rev-vdW-DF2 predicts that Ru(CO)4 adsorbed on Ru(0001) precovered with 7.9 O per nm² (1.02 nm² cell) has a shortest ruthenium-ruthenium bond from adsorbate to surface of 2.64 Å, a d(C_ads–Ru_surf), shortest of 2.03 Å, a longest intra-adsorbate Ru-C bond length of 1.97 Å, a longest intra-adsorbate C-O bond length of 1.23 Å and a d(Ru–O) in the adsorbate of 2.26 Å.